Na₁₂Zn₂SeS₇ in P3m1, no. 156 by DFT (PBEsol) → enthalpy of mixing ΔH_mix from the P63mc end members Na₆ZnSe₄ and Na₆ZnS₄ 1.554 meV atom⁻¹